First-principles data

Crystal	Symmetry	Theory	Adsorption energy of CO by HSE06+D4 [eV]
CsI2(001) surface	I4/mmm, No. 139	the study of adsorption in HSE06+D4 (starting from r²SCAN+rVV10's structures)	-0.20